compound & space group & method & remark & electron effective mass m* [m0] \\
\hline
TlScS2 & R-3m, no. 166 & vdW-DF3-opt1 & - & 0.90 \\
ScBa2AsO6 & Fm-3m, no. 225 & GGA-PBEsol & - & 0.57 \\
Cd3MgS3Te & Pmn21, no. 31 & r²SCAN & - & 0.18 \\
CsClF2 & R-3m, no. 166 & GGA-PBEsol & - & 1.42 \\
NaHSe & I4mm, no. 107 & TM & - & 0.31 \\
Nb2FePtSn2 & I-42d & GGA-PBEsol & doubtful & 0.26 \\
Cd4Mg2SeSTe4 & Cm, no. 8 & optB86b-vdW & - & 0.10 \\
Fr2CsK3I6 & C2/m & r²SCAN & - & 0.34 \\
Bi2K2O5 & P1, no. 1 & GGA-PBEsol & - & 2.11 \\
BaH2CdO2Cl2 & P3m1 & GGA-PBEsol & - & 0.43 \\
K2NaBi & F-43m & r²SCAN & - & 0.08 \\
Sc4Sr3O9 & R3, no. 146 & SOGGA & - & 0.65 \\
K3F2Cl & P-3m1 & GGA-PBEsol & - & 0.51 \\
AgLi2NaI4 & I-42m, no. 121 & optB88-vdW & - & 0.33 \\
BiLi3S4 & I-42m, no. 121 & TM & - & 0.76 \\
NbBiFe2O6 & R3, no. 146 & r²SCAN & doubtful & 3.10 \\
PtBa2Se & R-3m, no. 166 & GGA-PBEsol & doubtful & 0.30 \\
BiCaPO6 & P312, no. 149 & r²SCAN & - & 0.50 \\
InScO3 & Pmn21, no. 31 & GGA-PBEsol & - & 0.31 \\
Cd2ZrO4 & Pbam & GGA-PBEsol & - & 0.26 \\
MgThI4Br2 & C2/m & rVV10 & doubtful & 1.33 \\
CdRbP & P63/mmc, no. 194 & r2SCAN+rVV10+SOC & - & 0.08 \\
NaScCuAgCl6 & R3 & GGA-PBEsol & doubtful & 2.63 \\
LiHfRhGe & F-43m & HSE & - & 0.57 \\